Calculated properties

Formula & Space group & Case & Functional & Remark & Result & expt. \\
\hline
LiF & Fm3̄m, #225 & - & PBE+D3 & - & calculated bandgap energy 9.17 eV & band gap 13.6 eV (NaCl structure) \\
Li3Sb & Fm-3m & +1.2% biaxial strain in the (111) plane & GLLB-SC & - & CBM effective mass 0.36 m0 & - \\
MnInAl & Fmmm & -2.4% biaxial strain in the (010) plane, other dimensions held & PET-OMat-S (machine-learned potential) & - & energy relative to the unstrained structure 14.47 meV per atom; average of the two in-plane principal stresses (tension taken as positive) -4.864 GPa & - \\
LuPrSn₆ & P4/mmm, #123 & biaxial ε∥ = +0.8%, (001) plane & SevenNet-0 (machine-learned potential) & - & energy relative to the unstrained structure 0.355 meV per atom; average of the two in-plane principal stresses (tension taken as positive) 0.282 GPa & - \\
Zr₃Mo₃Si₂ & R32, #155 & - & PET-OMAD-S (machine-learned potential) & - & E_f -0.36 eV/atom & - \\
Au₃CuSn₄ & P3̄m1, #164 & - & GGA-PBEsol & - & electronic density of states near the Fermi level (within about 0.2 eV) 0.349 states/eV per atom & - \\
Ta₂AgAl & Pmmm, #47 & - & PET-OMat-S (machine-learned potential) & - & lowest q = 0 optical phonon frequency ν_opt (minus sign if imaginary) 54.72 cm⁻¹ & - \\
Hg₃STe₂ & I4̄m2, #119 & - & B3LYP & doubtful: the k-mesh, or the interpolation on it, may be too coarse & calculated Eg^dir 0.352 eV & - \\
MgI₂O₆ & P3, #143 & biaxial ε∥ = -1.6%, (0001) plane & PET-OMAD-S+D3(BJ) (machine-learned potential) & doubtful: it relaxed to a cell whose proportions differ from the given one's by over 8% & V/N 12.8 Å³ per atom & - \\
GeSb4S4 & P-3m1 & - & LDA & - & elastic stiffness constant C44 43.32 GPa; νH 0.239 & - \\
In2PAs & P213 & - & HSEsol & - & calculated bandgap energy 0.00 eV & - \\
Hf₂S₃Se & - & 2D sheet & r²SCAN & - & ionization energy 6.34 eV & - \\
PbCdH4 & P4/mmm & - & TPSS & - & calculated bandgap energy 0.00 eV & - \\
CoPtNi2 & Pmmm & - & LDA & - & electronic density of states near the Fermi level (within about 0.2 eV) 1.255 states/eV per atom; average Fermi velocity 2.555 10⁵ m/s; spin polarization near the Fermi level -62.18 %; highest spin magnetic moment among all atomic sites 1.733 μ_B & - \\
MnFe₂CoNi₈ & Pmm2, #25 & biaxial ε∥ = +1.6%, (010) plane & GGA-PBE & - & V/N 11.4 Å³ per atom & - \\
KCuVN₂ & P4̄m2, #115 & (001)-plane biaxial strain: -1.5%, cell clamped out of plane & LDA & doubtful & spin polarization near the Fermi level -4.99 %; highest spin magnetic moment among all atomic sites 0.124 μ_B & - \\
Hf₂Zr₂CN₃ & Imm2, #44 & - & PET-OMAD-S (machine-learned potential) & - & bulk modulus B0 242 GPa & - \\
RhCu & P6₃/mmc, #194 & - & GGA-PBE & doubtful & net magnetization 0.14 Bohr magnetons per atom & - \\
Ba₃WO₆ & Fm3̄m, #225 & - & HSE06@PBE & - & calculated Eg^dir 4.368 eV & - \\
Sc2InGaO6 & P-6m2 & - & GGA-PBE & - & CBM effective mass 0.41 m0 & - \\
La2Mn2O7 & Fd-3m & on the lattice of Y2Mn2O7 & GGA-PBEsol & - & highest spin magnetic moment among all atomic sites 2.347 μ_B; νH 0.346; isotropic aggregate VP 7.804 km/s; aggregate shear-wave velocity VS 3.790 km/s; Debye temperature (elastic) 572.5 K & - \\
MgZnSc₄O₈ & F4̄3m, #216 & - & SevenNet-0 (machine-learned potential) & - & isotropic shear modulus μ (Hill approximation) 62.88 GPa; E_Hill 164.1 GPa; elastic stiffness constant C11 205.3 GPa; elastic stiffness constant C12 107.8 GPa; elastic stiffness constant C44 74.58 GPa; νH 0.305 & - \\
ScGe₂NbO₈ & I4̄, #82 & uniaxially strained by -1% along [001] & GGA-PBEsol & - & ⟨ε⊥⟩ 0.217 % & - \\
HfNbN₂ & P6̄m2, #187 & - & PET-OMAD-S (machine-learned potential) & - & bulk modulus B0 264 GPa & - \\
Cu₄ICl₃ & P4̄3m, #215 & biaxial ε∥ = -1%, (111) plane & optB88-vdW & - & V/N 21.4 Å³ per atom & - \\
Zn2NiO3 & P-3m1 & -3% biaxial strain in the (0001) plane & GGA-PBE & - & V/N 9.6 Å³ per atom & - \\
cubic perovskite RbBiO₃ & - & keeping the CsBiO₃ lattice & BLYP & - & lowest q = 0 optical phonon frequency ν_opt (minus sign if imaginary) 70.77 cm⁻¹ & - \\
LaRhIn & P6̄2m, #189 & - & optB88-vdW & - & electronic density of states near the Fermi level (within about 0.2 eV) 0.792 states/eV per atom & - \\
PtSe2 & - & sheet, on the lattice of PtS2 & SCAN & - & ionization energy 5.44 eV & - \\
Pb₂BiTaO₆ & Amm2, #38 & +3.38% shear, axes [001] and [100] & rSCAN & - & directionally averaged hole effective mass (harmonic mean) 0.651 m0; energy relative to the unstrained structure -0.296 meV per atom; shear stress τ -0.069 GPa & - \\
Sc₂AlN₃ & Immm, #71 & - & CHGNet 0.3.0 (machine-learned potential) & - & V/N 10.5 Å³ per atom & - \\
Ge₃Sb₂Se₃Te₃ & C2/m, #12 & biaxial ε∥ = +2.4%, (001) plane & GGA-PBEsol & - & V/N 27.1 Å³ per atom & - \\